Crystal; System; Theory; Remark; Reactive adsorption energy from the gas (negative if exothermic) [eV]
1,3-dimethylimidazol-2-ylidene adsorbed on hydroxylated anatase TiO2(001), with 4.7 terminal OH per nm²; coverage 0.78 per nm², reacted: C5H9N2 (with H from the surface, unbound); r²SCAN+rVV10; "not checked against measurements; the real surface's reconstruction is left out; other products may be lower"; -2.27
Si₂Cl₆ on clean InP(110); coverage 0.68 per nm², reacted: split into Si2Cl5 (on P) and Cl (on In), 1 Si-Cl bond opened; HSE06-D3//r²SCAN+rVV10; "the same calculation in r2SCAN+rVV10 missed its lab check; other products may be lower"; -2.09
HF on clean IrO₂(110); coverage 0.83 per nm², reacted: split into F (on Ir) and H (on O), 1 F-H bond opened; rev-vdW-DF2; "the same calculation in r2SCAN+rVV10 missed its lab check; the thin slab distorts"; -2.07
SiH₂Cl₂ on clean Ti(0001); coverage 0.84 per nm², reacted: split into SiH (on Ti), H (on Ti) and 2 × Cl (on Ti), 1 Si-H and 2 Si-Cl bonds opened; rev-vdW-DF2; "the same calculation in r2SCAN+rVV10 missed its lab check; the program warned about an electronic state"; -6.47
SiH3(NMe2) adsorbed on bare β-Si3N4(0001); coverage 0.67 per nm², reacted: split into SiC2H8N (on N and Si) and H (on Si), 1 Si-H bond opened; r²SCAN+rVV10; "not checked against measurements; the surface is metastable, as it has a lower form; other products may be lower"; -5.63
SiF₄ adsorbed on α-cristobalite SiO₂(101) with 2.4 × 10¹⁴ OSiMe3 and 2.4 × 10¹⁴ OH per cm²; coverage 0.61 per nm², reacted: split into SiCH3F3 (with CH3 from the surface, unbound) and F (on Si), 1 Si-F bond opened; HSE06-D3//r²SCAN+rVV10; "not checked against measurements; one of several forms of this termination; other products may be lower"; -0.92
SiH₄ on clean RuO₂(110); coverage 0.85 per nm², reacted: split into SiH2 (on O and Ru), H (on O) and H (on Ru), 2 Si-H bonds opened; vdW-DF2; "the same calculation in r2SCAN+rVV10 missed its lab check; other products may be lower"; -2.74
(3-dimethylaminopropyl)dimethylindium adsorbed on bare amorphous InGaZnO4; coverage 0.86 per nm², reacted: split into InC6H15N (on O) and CH3 (on In), 1 In-C bond opened; ωB97M-V//r²SCAN+rVV10; "not checked against measurements; one small patch, and a learned potential made the glass; other products may be lower"; -2.73
H₂S on hydroxyl-covered α-Al₂O₃ (11̄02) with μ1-OH and bridging OH densities of 4.1 and 4.1 nm⁻², respectively; coverage 0.82 per nm², reacted: split into SH (on Al) and H (on O), 1 S-H bond opened; HSE06-D3//r²SCAN+rVV10; "not checked against measurements; other products may be lower"; -1.71
GaMe3 adsorbed on Ge(100)-(2×1), with one OH and one H on each dimer, and every OH on the same side of the row; coverage 0.78 per nm², reacted: split into GaC2H7O (with OH from the surface, on O) and CH3 (on Ge), 1 Ga-C bond opened; ωB97M-V//r²SCAN+rVV10; "not checked against measurements; other products may be lower"; -1.78
SiH2Br2 adsorbed on bare Cu(111); coverage 1.14 per nm², reacted: split into SiH2Br (on Cu) and Br (on Cu), 1 Br-Si bond opened; rev-vdW-DF2; "the same calculation in r2SCAN+rVV10 missed its lab check; other products may be lower"; -1.37
CO₂ on hydroxylated wurtzite ZnO (101̄0) with 3.0 on-top OH, 3.0 bridging OH and 3.0 co-adsorbed H₂O molecules per nm²; coverage 0.75 per nm², reacted: CHO3 (with OH from the surface, on Zn); RPBE-D3//r²SCAN+rVV10; "not checked against measurements; other products may be lower"; -0.17
MoCl₅ on a (2×1)-O overlayer at threefold hollows on W(110), θ_O = 1/2 ML; coverage 0.88 per nm², reacted: split into MoCl4 (on O and W) and Cl (on W), 1 Mo-Cl bond opened; r²SCAN+rVV10; "not checked against measurements; other products may be lower"; -3.97
XeF2 adsorbed on bare TiN(111), ending in Ti; coverage 1.08 per nm², reacted: split into Xe (on Ti) and 2 × F (on Ti), 2 Xe-F bonds opened; r²SCAN+rVV10; "this method missed its lab check; the slab's magnetism is unchecked; the slab's magnetism is probably much exaggerated"; -10.04
SiH4 adsorbed on bare Ir(111); coverage 0.98 per nm², reacted: split into SiH (on Ir) and 3 × H (on Ir), 3 Si-H bonds opened; RPBE; the same calculation in r2SCAN+rVV10 missed its lab check; -2.47
AsH₃ on the bare (111) surface of bixbyite Y₂O₃; coverage 0.52 per nm², reacted: split into AsH2 (on Y) and H (on O), 1 As-H bond opened; HSE06-D3//r²SCAN+rVV10; "not checked against measurements; other products may be lower"; -2.11